Calculated properties

Antimony on the tin site (Sb_{Sn}) in Ba2ZnSn in P2_1/m (substituted fraction x = 1/8) was studied in hybrid DFT (HSE06), where its computed highest occupied to lowest unoccupied eigenvalue gap equals 0.000 eV.

A neutral palladium-on-titanium antisite (Pd_{Ti}) in ScTiPd6 in P4/mmm (32-site supercell, all Δμ = 0 relative to the elemental phases) was studied in TM (remark: doubtful: it includes the strain energy of another functional's geometry), where its E_f equals 2.91 eV.

Within DFT (r2SCAN), Li2Cd2Ti in P4/m (remark: doubtful) is found to have a formation energy from the elements of -0.02 eV atom⁻¹.

Within AM05, NbVMo2 in Fm-3m is found to have a density of states within about 0.4 eV of the Fermi energy of 0.766 states/eV per atom.

Within DFT (r2SCAN), the (100) facet of Zr3Nb2N5 in C2/m (18.4 Å thick film) is found to have an average distance from each atom to its closest neighbor of 2.172 angstrom, a slab thickness between the outermost nuclei of 17.19 angstrom and a minimum interatomic distance of 2.016 angstrom.

Cs2VF2Br4 in I4/mmm was studied in hybrid DFT (HSE06), where its formation energy from the elements equals -2.11 eV atom⁻¹.

Fe5Ge in P-3m1 was studied in DFT (r2SCAN) (remark: doubtful), where its elastic tensor component C44 equals 46.10 GPa, its νH equals 0.362, its aggregate compressional wave velocity VP equals 5.354 km s⁻¹, its transverse wave speed cT in a polycrystalline solid equals 2.490 km s⁻¹ and its Debye temperature from elastic constants equals 365.2 K.

MgLaAgSi2 in I-4m2 was studied in PET-OMAD-S (machine-learned potential), where its formation energy from the elements equals -0.52 eV atom⁻¹.

Within hybrid DFT (HSE06), the (11-20) facet of InAl3As4 in P3m1 (8.2 Å thick film) is found to have a computed Eg^dir of 2.379 eV.

Within hybrid DFT (HSE06), the (001) facet of GeSi3 in Pmmn (slab thickness 5.5 Å, H-passivated) is found to have an ionisation energy of 5.73 eV.

A neutral Mg vacancy in Mg6SiO8 in Fm-3m (60-atom cell) was studied in DD-RSH-CAM, where its computed widest gap in the density of states around EF equals 5.585 eV, its computed highest occupied to lowest unoccupied eigenvalue gap equals 2.423 eV, its M_tot per cell equals 2 μ_B and its highest spin magnetic moment among all atomic sites equals 0.443 μ_B.

LiScIrSb in F-43m was studied in DFT (r2SCAN), where its formation energy from the elements equals -0.89 eV atom⁻¹.

Carbon on the nitrogen site (C_{N}) (site 4 of 8) in Cr2HfZrN4 in R3m (with 4.17% carbon) was studied in DFT (PBEsol), where its density of states within about 0.4 eV of the Fermi energy equals 0.375 states/eV per atom, its spin polarisation of the electronic states near the Fermi level equals 2.53 %, its M_tot per cell equals 25.02 μ_B and its highest spin magnetic moment among all atomic sites equals 2.027 μ_B.

Within hybrid DFT (HSE06), RuCo2Ni2RhAl6 in Pmm2 is found to have a formation energy from the elements of -0.82 eV atom⁻¹.

Within hybrid DFT (HSE06), a neutral H interstitial in KYO2 in P63/mmc (32-atom cell) (remark: doubtful) is found to have a M_tot per cell of 0.500 μ_B and a highest spin magnetic moment among all atomic sites of 0.046 μ_B.

The (001) surface of MgTi4O8 in F-43m (8.4 Å film) was studied in hybrid DFT (HSE06) (remark: doubtful: it includes the strain energy of another functional's geometry), where its surface energy σ equals 0.66 J m-2.

Within DFT (PBEsol), a neutral manganese-on-silicon antisite (Mn_{Si}) in YMn4Si2 in Cmmm (28-site supercell, all Δμ = 0 relative to the elemental phases) is found to have an E_f of 2.47 eV.

A (11-20) thin film of palladium diselenide (approx. thickness 8 Å, Mo instead of the outermost Pd) was studied in SOGGA, where its density of states within about 0.2 eV of the Fermi energy equals 0.700 states/eV per atom.

A (001) thin film of Hf2Pd2Au (around 10 Å in thickness, indices relative to the ordered structure's axes) was studied in DFT (r2SCAN), where its work function φ equals 4.26 eV.

The (110) facet of TiNb2C2 in C2/c (4.4 Å thick film) was studied in DFT (r2SCAN), where its work function φ equals 3.12 eV.

A 2D form of SbAsO3 in P2_1/c (3 monolayers) was studied in DFT-LDA, where its E_vac − E_CBM equals 2.52 eV.

Within DFT (PBEsol), nitrogen on the oxygen site (N_{O}) (5-fold site) in 6H hexagonal perovskite Ba3SrTa2O9 (substituted fraction x = 1/18) is found to have a M_tot per cell of 1 μ_B and a highest spin magnetic moment among all atomic sites of 0.625 μ_B.

CoPtGe4 in R-3m was studied in PET-OMat-S (machine-learned potential), where its GH equals 31.70 GPa, its isotropic Young's modulus in the Voigt–Reuss–Hill (VRH) scheme equals 87.34 GPa, its elastic tensor component C11 equals 157.1 GPa, its elastic tensor component C12 equals 92.82 GPa, its elastic tensor component C13 equals 103.6 GPa and its elastic tensor component C33 equals 155.8 GPa.

Within MS1, a neutral tin vacancy (V_{Sn}) in Ba4SrSn3O12 in Im-3m (40-site supercell, all Δμ = 0 relative to the elemental phases) (remark: doubtful: it includes the strain energy of another functional's geometry) is found to have an E_f of 11.83 eV.

Indium on the aluminum site (In_{Al}) (site 2 of 3) in Sr2AuAg3Al4 in C222 (substituted fraction x = 1/12) was studied in optB88-vdW (remark: doubtful: it includes the strain energy of another functional's geometry), where its energy of substitution equals 0.06 eV.

Within PBEsol+DMFT, CsRbMnI6 in F-43m is found to have a largest lasting magnetic moment of any d shell in the paramagnetic regime of 3.768 μ_B and a largest instantaneous d-electron local moment of 3.934 μ_B.

Within N12, the (110) surface of Ti5Pd3 in P4/mmm (10.2 Å film) is found to have a work function φ of 3.70 eV.

A neutral Ag vacancy in Ba2SrAg2 in P4/mbm (30-atom cell, from the pure elements) was studied in rev-vdW-DF2 (remark: doubtful: it includes the strain energy of another functional's geometry), where its E_f equals 0.87 eV.

Within hybrid DFT (HSE06), a neutral oxygen vacancy (V_{O}) in TlCoB2O6 in R-3 (30-atom supercell) is found to have a computed highest occupied to lowest unoccupied eigenvalue gap of 0.549 eV, a M_tot per cell of 10 μ_B and a highest spin magnetic moment among all atomic sites of 3.166 μ_B.

Cd3Hg2S3Se2 in C2 was studied in hybrid DFT (HSE06), where its cell volume per atom equals 27.0 A^3/atom.

The (110) facet of Sc3Ru2Ni in P4/mmm (9.0 Å thick film) was studied in DFT (PBEsol), where its density of states within about 0.2 eV of the Fermi energy equals 0.785 states/eV per atom.

The (010) surface of In4NP2As in Cm (8.0 Å film) was studied in PET-MAD-S 1.6 (machine-learned potential), where its surface energy σ equals 0.59 J m-2.